First-principles data

When a neutral silver-on-indium antisite defect in trigonal Au₄Ag₅InSn₂ in P3m1, no. 156 (48-site supercell) is calculated with DFT-HSE06, the DOS within ~0.4 eV of EF is 0.273 states/eV per atom.